Task: estimate the MACE-MPA-0 (machine-learned potential) result for orthorhombic NaAuO (Cmme, No. 67) (remark: without LO-TO splitting).
Answer: maximum zone-center phonon frequency (no LO-TO splitting) 559 cm^-1

Q: What does DFT-r2SCAN give for trigonal TaTi2C2Si (P3m1, No. 156) (sheared by +3% between the [1-100] and [11-20] axes)?
A: The ⟨dNN⟩ is 2.216 Å, the minimum first-shell distance around Si is 2.643 Å and the largest Si–ligand distance in the first coordination shell is 2.691 Å.

Q: What does DFT-PBEsol give for tetragonal ordered ZnS0.8Se0.2 (I-4m2, No. 119)?
A: The volume is 19.8 A^3/atom.

Task: estimate the DFT-PBEsol result for Ru2Co3Ni3 (P-4m2) (on the lattice of Fe2Co3Ni3).
Answer: density of states N(E) averaged over approximately EF ± 0.2 eV 1.488 states/eV per atom, spin polarization ratio near the Fermi energy -6.91 % and maximum site-projected spin moment 1.058 Bohr magnetons

Task: estimate the DFT-PBEsol result for cubic Cs2InScBr6 (Fm-3m, No. 225).
Answer: computed direct gap Eg,dir 2.059 eV

Q: What does PW91 give for a two-dimensional crystal of ordered W0.5Mo0.5Te2 (in-plane εxx = εyy = +0.8%) (remark: doubtful: the k-points may have missed a band edge, or a crossing of bands)?
A: The E_vac − E_CBM is 3.90 eV.

Task: estimate the DFT (LDA) result for a two-dimensional crystal of GeBi2Te4.
Answer: E_vac − E_CBM 4.38 eV

Q: What does SevenNet-0 (machine-learned potential) give for HgRuP2 (R3m)?
A: The lowest optical phonon frequency at Γ (imaginary shown as negative) is -28.91 cm^-1.

Q: What does PET-MAD-S 1.6 (machine-learned potential) give for cubic Cs2AgYCl6 (Fm-3m, No. 225) (+4.5% axial strain in the [001] direction)?
A: The volume is 31.6 A^3/atom.

Q: What does DFT-PBE give for monoclinic HgZnGaBi2 (P2/m, No. 10)?
A: The E_form is 0.16 eV/atom.

Q: What does r2SCAN+rVV10 give for Sn5Ge3O8 (Cm)?
A: The E_form is -1.24 eV/atom.

Task: estimate the GFN1-xTB (tight binding) result for trigonal ordered MoS1.25Se0.75 (P3m1, No. 156) (-1% biaxial strain parallel to (0001)) (remark: doubtful: it relaxed to a cell whose proportions differ from the given one's by over 8%).
Answer: E(ε) − E(0) 2.020 meV/atom and average in-plane stress (σxx + σyy)/2 (tensile > 0) -1.762 GPa